Computed values

According to LDA on r2SCAN+rVV10 geometries, a free-standing (110)-cut membrane of rutile-structured TiO2 (P42/mnm) comprising 6 cationic layers (2x1 cell, bare film, Ca-doped at 1 Ti sites with 1 O vacancy, cell area 38 Å², dopants in the 2nd cation layer) (remark: the same calculation in r2SCAN+rVV10 missed its lab check; includes a move of the O vacancy to the surface) has an energy change on moving Ca from the film's middle to the site, negative if favorable of 0.184 eV per Ca.